Simulation summary

Task: estimate the PBEsol+DMFT result for the Cr-Pt-Ag compound CrPt$_{2}$Ag [P4/mmm, No. 123].
Answer: largest long-lived d-shell local moment in the paramagnetic state 2.975 μB and largest unscreened (instantaneous) d-shell local moment 3.350 μB

Task: estimate the PBEsol+DMFT result for MnNi$_{2}$Sb (manganese nickel antimonide) [P4/mmm, No. 123].
Answer: largest long-lived d-shell local moment in the paramagnetic state 3.392 μB and largest unscreened (instantaneous) d-shell local moment 3.562 μB

Task: estimate the PBEsol+DMFT result for ThCr2Si2-type SmCo2P2 (+0.8% uniaxial strain along [001]).
Answer: largest long-lived d-shell local moment in the paramagnetic state 0.376 μB, largest unscreened (instantaneous) d-shell local moment 1.391 μB and quasiparticle mass renormalisation 1.694

Task: estimate the PBEsol+DMFT result for Ti$_{3}$GeO [Pm-3m, No. 221].
Answer: largest long-lived d-shell local moment in the paramagnetic state 0.463 μB, largest unscreened (instantaneous) d-shell local moment 1.663 μB and quasiparticle mass renormalisation 1.506

Task: estimate the PBEsol+DMFT result for V2WNb2 [R-3m] (on the lattice of V2WMn2).
Answer: largest long-lived d-shell local moment in the paramagnetic state 0.149 μB, largest unscreened (instantaneous) d-shell local moment 1.789 μB and quasiparticle mass renormalisation 1.133

Q: What does PBEsol+DMFT give for PbTiH$_{4}$ (lead titanium hydride) [R-3m, No. 166]?
A: The largest long-lived d-shell local moment in the paramagnetic state is 0.178 μB, the largest unscreened (instantaneous) d-shell local moment is 1.608 μB and the quasiparticle mass renormalisation is 1.153.

Task: estimate the PBEsol+DMFT result for Mn$_{2}$Ga$_{2}$Si (manganese gallium silicide) [P-3m1, No. 164].
Answer: largest long-lived d-shell local moment in the paramagnetic state 1.456 μB, largest unscreened (instantaneous) d-shell local moment 2.346 μB and quasiparticle mass renormalisation 3.194

Q: What does PBEsol+DMFT give for the Mn-Pd compound MnPd$_{5}$ [Amm2, No. 38]?
A: The largest long-lived d-shell local moment in the paramagnetic state is 4.133 μB and the largest unscreened (instantaneous) d-shell local moment is 4.207 μB.

Q: What does PBEsol+DMFT give for FeSbTe [P2$_{1}$/c, No. 14] (uniaxial strain ∥ [100]: +1.5%)?
A: The largest long-lived d-shell local moment in the paramagnetic state is 0.098 μB and the largest unscreened (instantaneous) d-shell local moment is 1.663 μB.

Task: estimate the PBEsol+DMFT result for V$_{2}$SnPt$_{2}$Se$_{10}$ (vanadium tin platinum selenide) [Cm, No. 8].
Answer: largest long-lived d-shell local moment in the paramagnetic state 1.498 μB, largest unscreened (instantaneous) d-shell local moment 2.229 μB and quasiparticle mass renormalisation 2.159

Q: What does PBEsol+DMFT give for the Fe-Sn compound Fe$_{3}$Sn [P6$_{3}$/mmc, No. 194] (+1% strain along [1-100], no Poisson relaxation)?
A: The largest long-lived d-shell local moment in the paramagnetic state is 1.707 μB, the largest unscreened (instantaneous) d-shell local moment is 2.278 μB and the quasiparticle mass renormalisation is 4.453.

Task: estimate the PBEsol+DMFT result for molybdenum diselenide [Pa-3, No. 205].
Answer: largest long-lived d-shell local moment in the paramagnetic state 1.666 μB and largest unscreened (instantaneous) d-shell local moment 2.310 μB